Computed values

[DFT-r2SCAN] Ba₂EuTaO₆ (R3̄, no. 148), (112̄0) surface plane, terminated by a half-occupied layer of O, with O beneath, from the bulk band edges: VBM depth below vacuum = 5.42 eV
[DFT-r2SCAN] Cu2ZnSi0.5Sn0.5S4 (Pmn21), random alloy: V/N = 18.9 Å³/atom
[DFT-HSE06] diamond-cubic Ge (Fd-3m), B on Ge's site next to C on Ge's site (remark: shallow levels aren't counted): lowest-energy charge state throughout the bandgap = -1 e
[r2SCAN with HSE06 band edges] Cd2P6O17 (P21/c), In on Cd's site (remark: By its imaginary polar vibration the perfect crystal would distort at 0 K, and these numbers are for the undistorted form): no-phonon line energy for hole trapping by the defect in charge state -1 = 4.77 eV, d_FC (hole capture, initial charge state -1) = 1.61 eV, ⟨ħω⟩ (h⁺ capture, initial q = -1) = 61 meV, classical activation energy for non-radiative capture of a hole by the defect with charge -1 = 1.55 eV, photoluminescence peak energy for radiative recombination of a valence-band hole with the defect in charge state -1 = 3.16 eV, luminescence band width at 300 K for capture of a hole by the defect with charge -1 = 0.81 eV
[DFT-r2SCAN] TaPt₃ (Pmmn, no. 59), (010) surface plane, terminated by a half-occupied layer of TaPt, with 2 Pt beneath: surface formation energy = 2.54 J m⁻²
[DFT-HSE06] zinc-blende ZnS (F-43m), interstitial H next to interstitial H: metastable (2+/1+) charge transition level above the VBM = 2.37 eV, metastable (2+/1+) charge transition level below the CBM = 1.00 eV
[r2SCAN+rVV10] hexagonal LaBr₃ (P6₃/m, no. 176), (112̄0) surface plane, Br-terminated, with Br beneath, from the bulk band edges: VBM depth below vacuum = 7.46 eV
[DFT-HSE06] Nb(S₂)(P₂S₆) (Cmce, no. 64), (111) surface plane, S-terminated, with 2 S beneath, from the bulk band edges: VBM depth below vacuum = 6.10 eV
[DFT-HSE06] epsilon-Bi₂O₃ (Pccn, no. 56), S(O), Wyck. 8e, frac. coords [0.13, 0.06, 0.83]: (3+/2+) charge transition level above the VBM = 0.61 eV, (3+/2+) charge transition level below the CBM = 2.66 eV, (2+/0) charge transition level above the VBM = 1.40 eV, (2+/0) charge transition level below the CBM = 1.88 eV, (0/2-) charge transition level above the VBM = 3.27 eV, (0/2-) charge transition level below the CBM = 0.00 eV
[DFT-r2SCAN] NiV₄S₈ (C2/m, no. 12), (312̄) surface plane, terminated by a half-occupied layer of S, with S, S and 2 V beneath: E_vac − E_F = 5.61 eV
[r2SCAN with HSE06 band edges] YMoB4 (Pbam), B vacancy, site 4h at 0.21 0.81 0.5, in the growth that favours it most: formation energy at the VBM for charge state +1 = 1.89 eV, formation energy at the VBM for charge state 0 = 2.17 eV
[DFT-r2SCAN] GaN, P(N)–In(Ga) pair: (1+/0) charge transition level above the VBM = -0.06 eV
[DFT-r2SCAN] high-temperature LaBO₃, (101̄) surface plane, terminated by 2 O, with B beneath, from the bulk band edges: EA = 1.41 eV
[DD-RSH-CAM] krieselite (Al₂GeO₄F₂), V(Al): (2-/3-) charge transition level above the VBM = 5.08 eV, (2-/3-) charge transition level below the CBM = 4.05 eV
[DFT-HSE06] ordered Mg₀.₇₅Hg₀.₂₅S (P4̄3m, no. 215), (110) surface plane, MgHgS₂-terminated, with Mg₂S₂ beneath, from the bulk band edges: EA = 4.13 eV
[DFT-HSE06] Na₂AuSb (Cmcm, no. 63), V(Na): (0/1-) charge transition level above the VBM = 0.01 eV, (0/1-) charge transition level below the CBM = 0.65 eV